Q: What does HSE12s give for Sc4Au2CuGa(11-20) surface [R-3m] (4.7 Å thin film)?
A: The workfunction is 3.77 eV.

Q: What does DFT (r2SCAN) give for ordered NbW0.5Mo0.5(110) surface [Fm-3m] (9.0 Å thin film)?
A: The workfunction is 4.56 eV.